DFT results

Be2GeSiP4 [I-4, #82], element: Be, site: Be2 | the Bethe-Salpeter equation for an X-ray absorption spectrum (on r²SCAN's bands) (remark: at one of Be's 2 sites) | BSE absorption cross-section at the first Be K-edge peak: 4.80 Mb
Hg3BeTe4 [P-43m, #215] | the Bethe-Salpeter equation for an X-ray absorption spectrum (on r²SCAN's bands) | BSE absorption cross-section at the first Be K-edge peak: 7.10 Mb
Be2TeS [I-42d, #122] | the Bethe-Salpeter equation for an X-ray absorption spectrum (on r²SCAN's bands) | BSE absorption cross-section at the first Be K-edge peak: 11.3 Mb
CuBe2GaTe4 [I-4, #82] | the Bethe-Salpeter equation for an X-ray absorption spectrum (on r²SCAN's bands) (remark: at one of Be's 2 sites) | BSE absorption cross-section at the first Be K-edge peak: 7.50 Mb